DFT results

OH-terminated amorphous Al₂O₃ (7.2 OH nm⁻²), reaction O-H* + Mo(NtBu)2(NMe2)2 → O-Mo(NtBu)2(NMe2)* + HNMe2 (Mo(NtBu)2(NMe2)2 = bis(tert-butylimido)bis(dimethylamido)molybdenum) at a full inhibitor layer of aniline (bound by aniline + OH* → C6H6N* + H2O; 4.5 per nm²), less one molecule per cell,, in-plane cell area 1.11 nm², pressure of the gas 10 Pa
functional: transition-state theory on r2SCAN+rVV10
remark: not checked against measurements; crowded by its periodic images; from a constrained structure, not a true saddle; one patch of a glass that a learned potential made; the slab has a lower form; with estimated vibrations
log10 of the first-order pre-exponential factor for reaction of the adsorbed species in s⁻¹ at 250 °C: 10.2
log10 of the rate constant from the adsorbed state in s⁻¹ at 250 °C: -49.8

hexagonal GaN, Rh replacing Ga, net spin moment: 2 μB for charge 0, 3 μB for charge -1
functional: DD-r2SCAN
remark: such barriers missed their lab check, and real ones can be far lower
electron capture barrier E_b (classical, CCD, initial charge state q = 0): 0.29 eV
electron capture barrier from Marcus theory (initial charge state 0): 0.31 eV
Marcus barrier height for hole trapping at the defect with charge -1: 0.84 eV

adsorbate-free (111) surface of CoSi₂ with Si/Co/Si as its top three atomic layers, surface Si atom (bonded to 3 Co and 3 Si, and to Co of the adsorbate; 0.1 Å above the adsorbate-free surface's top heavy atom) beside intact adsorbed CoCp(CO)2, adsorbate coverage of 0.91 per nm²
functional: r2SCAN+rVV10
remark: partly dissociated, with a bond stretched by over 18%
shortest Si–Co bond length: 2.26 angstrom
maximum bond distance r_max(Si–Co): 2.31 angstrom
shortest Si–Si bond length: 2.59 angstrom
largest bond length d(Si–Si): 2.61 angstrom
substrate–adsorbate bond distance d(Si–Co): 2.34 angstrom

layered hexagonal (held flat) GaN with Sc on 33.3% of the cation sites, clamped to the wurtzite phase's (0001) plane at -2% biaxial strain, one quasi-random Ga32Sc16N48 cell
functional: r2SCAN+rVV10
V/N_cation: 22.83 Å3
c/a: 1.560
half the trace of the in-plane stress tensor (tensile positive): -30.5 GPa